First-principles data

Task: estimate the detailed balance with unit sticking on r2SCAN+rVV10//rev-vdW-DF2 result for adsorbed CH2NH on Si-terminated TaSi2(10-12) (remark: the same calculation in rev-vdW-DF2 missed its lab check on binding energies; the surface itself rearranges).
Answer: log10 k_des(200 °C) in s⁻¹ -5.0, log10 k_des(300 °C) in s⁻¹ -1.0 and log10 k_des(400 °C) in s⁻¹ 1.8

Task: estimate the HSE06 result for O vacancy with added F near the amorphous SiO2/amorphous InGaZnO4 interface (model 2) (depth in a-InGaZnO4 = 3.4 Å, relative to interface 2) (remark: one site in one model; not checked against measurements).
Answer: energy to release F to an interstitial site 7.0 Å into amorphous InGaZnO4, Fermi level at the CBM of amorphous InGaZnO4 1.82 eV

Q: What does r²SCAN give for a Zn atom (bonded to 4 O; 3.88 Å from the defect) at an O vacancy holding one H (charge -1; as H on metal; the missing O was bonded to 4 Zn; nearest metals Zn at 1.3 Å, Zn at 1.7 Å, Zn at 1.7 Å, Zn at 2.8 Å and In at 3.3 Å) in amorphous oxide of In and Zn in the atomic ratio 1:3 (remark: not checked against measurements; a learned potential made the glass; it may ionize in a larger cell; metals trap two of the electrons, and in HSE06 such forms are almost never as stable as charge +1; includes a lasting rearrangement of the glass; without the cell's charged background, about 0.2 eV higher per unit of positive charge; with the core hole its sign may differ)?
A: The initial-state chemical shift of the Zn 1s binding energy from its mean in the defect-free film is 0.21 eV and the ΔEB(Zn 1s, initial state) with respect to the same site in the defect-free cell is -0.12 eV.

Q: What does B3LYP-D4/C-PCM with 12 explicit outer waters give for [Ce(C2H3O2)2(H2O)6]⁺(aq) (capped square antiprismatic, doublet, ligand bound by 3 carboxyl O; ligand, in any protonation state: acetate)?
A: The avg. d(Ce–O_carboxyl) is 2.609 angstrom, the average Ce–OH₂ bond length is 2.616 angstrom, the count of donated hydrogen bonds to outer-sphere water is 9 and the number of hydrogen bonds accepted from outer-sphere water molecules is 10.

Task: estimate the r2SCAN+rVV10 on rescaled r2SCAN geometries result for AuAl2 in Fm-3m, #225.
Answer: ΔHf -0.47 eV/atom
Experiment gives AuAl2 (Fm-3m) a formation enthalpy of -30.2 kcal/mol (298 K).

Q: What does harmonic transition-state theory on rev-vdW-DF2 give for the reaction cyclo[C(CH3)(SiH)CHCHCHCH]* → cyclo[C(CH3)(Si)CHCHCHCH]* + H* on Si-terminated PtSi(011) (axes b < a < c) (remark: this method missed its lab check on barriers)?
A: The log10 of the forward rate constant in s⁻¹ at 200 °C is 9.3, the log10 of the forward rate constant in s⁻¹ at 300 °C is 10.1, the log10 of the forward rate constant in s⁻¹ at 400 °C is 10.6 and the base-10 logarithm of the per-site reverse rate constant in s⁻¹ at 300 °C and unit coverages is 7.2.

Q: What does r2SCAN with HSE06 band edges give for La on Y's site in rhombohedral YOF in R-3m (in the growth that favours it most, with chemical potentials relative to the elements of 0 eV for La and -0.19 eV for Y) (remark: an unsure finite-size correction; not checked against measurements)?
A: The defect formation energy ΔHD,q (q = +3, EF = EV) is -0.78 eV.

Q: What does r²SCAN give for an O atom (bonded to 2 In and 1 Ga; 3.05 Å from the defect) at an O vacancy (charge 0; the missing O was bonded to 3 In; nearest metals In at 1.3 Å, In at 2.2 Å, In at 3.0 Å, Zn at 3.3 Å and In at 3.3 Å) in amorphous multicomponent oxide with In, Ga and Zn cations in a mole ratio of 5:1:6 (remark: not checked against measurements; a learned potential made the glass; includes a lasting rearrangement of the glass; with the core hole its sign may differ)?
A: The initial-state chemical shift of the O 1s binding energy from its mean in the defect-free film is 0.05 eV and the ΔEB(O 1s, initial state) with respect to the same site in the defect-free cell is 0.31 eV.